{"compound": "MeSH adsorbed on bare monoclinic ZrO2(-111)", "system": "coverage 0.75 per nm², reacted: split into CH3S (on Zr) and H (on O), 1 S-H bond opened", "method": "rev-vdW-DF2//r2SCAN+rVV10", "remark": "not checked against measurements; other products may be lower", "reactive adsorption energy from the gas (negative if exothermic) [eV]": -1.35}
{"compound": "hydrogen-passivated (2×1) reconstruction of the silicon (001) surface, outside the reaction site", "system": "reaction PHC(CH3)3* → PH2* + CH2C(CH3)2(g) (β-hydride elimination; the group's β H atom goes to the P atom that bore the alkyl) at the two atoms of one dimer (Si-PHC(CH3)3 and Si-H), 2.36 nm² cell", "method": "HSE06-D3(BJ)//r2SCAN+rVV10", "remark": "not checked against measurements; a lower path may exist; a structure isn't fully relaxed", "forward activation energy [eV]": 2.68, "reverse barrier from the adsorbed products [eV]": 1.77}
{"compound": "low-cristobalite SiO₂(101) (single-silanol coverage: 4.9 nm⁻²)", "system": "band of the O-H stretch of weakly hydrogen-bonded OH bonded to Si (the lower in wavenumber of 2 such; 2 modes per cell) at the reacting site before the step O-H* + HfCp(NMe2)3 → O-Hf(C5H5)(NMe2)2* + HNMe2, 1.6 nm² cell", "method": "r2SCAN+rVV10", "remark": "such values missed their lab check in r2SCAN+rVV10; rough for a hydrogen-bonded group", "anharmonic frequency (Morse estimate) [cm^-1]": 3499}
{"compound": "monoclinic hafnium(IV) oxide", "space_group": "P2₁/c", "system": "F atom occupying an O lattice site paired with an In atom occupying a Hf lattice site, charge +1, spin 1/2, on the O site with 3 Hf at a mean 2.08 Å, about C1 symmetry, nucleus: Hf with 7 O at 2.04 to 2.20 Å, 2.14 Å from the atom with the most spin", "method": "HSE06", "remark": "the isotropic part lacks core polarization", "¹⁷⁷Hf principal hyperfine coupling constant (smallest in magnitude) [MHz]": -17.1, "¹⁷⁷Hf HFC principal value A_ii (second largest in magnitude) [MHz]": -18.5, "largest-magnitude principal value of the ¹⁷⁷Hf hyperfine tensor [MHz]": -20.1}
{"compound": "cubic diindium trioxide", "system": "Te atom occupying an O lattice site, net spin 1 μB at charge +5 and 0 μB at charge +4", "method": "HISS", "remark": "one charge is never the lowest (negative U); it has rearranged away from the named sites; an unsure charge correction; this method missed its lab check", "(5+/4+) transition level above the valence band [eV]": 0.96, "(5+/4+) transition level below the conduction band [eV]": 2.59}
{"compound": "reaction H₂* → 2 H* on Cl-precovered (8.8 nm⁻²), Al/Ir-terminated IrAl(110)", "system": "1.02 nm² cell", "method": "RPBE//rev-vdW-DF2", "remark": "the barrier may be too low, as DFT didn't follow the whole path; the clean surface's value is doubtful; it binds differently on the clean surface", "E_TS(covered) − E_TS(clean), both relative to the gas phase [eV]": 1.81}
{"compound": "pre-reaction adduct in the vapor-phase ligand substitution Ta(CH₃)₃Cl₂ + SiH₃N(CH₃)₂ → Ta(N(CH₃)₂)(CH₃)₃Cl + SiH₃Cl", "system": "singlet", "method": "ωB97X-D3(BJ)", "separation of the silicon and chlorine atoms between which the reaction forms a bond [Å]": 3.54, "Mayer bond order (MBO) of the Si–Cl bond created during the reaction": 0.02}
{"compound": "amorphous In-Ga-Zn oxide (In:Ga:Zn = 10:1:1)", "system": "O atom (neighbours In at 2.06 Å (which has 5 O), In at 2.10 Å (5 O), In at 2.17 Å (5 O); 2.54 Å from the defect) at an O vacancy (charge 0; the missing O was bonded to 3 In and 1 Ga; nearest metals Ga at 1.5 Å, In at 2.2 Å, In at 2.2 Å, In at 2.8 Å and In at 3.6 Å)", "method": "LAK on r2SCAN geometries", "remark": "such values missed their lab check; a learned potential made the glass; the structure isn't a minimum in HSE06; includes a lasting rearrangement of the glass", "¹⁷O quadrupolar coupling constant C_Q [MHz]": 5.36, "quadrupolar asymmetry parameter η_Q": 0.73}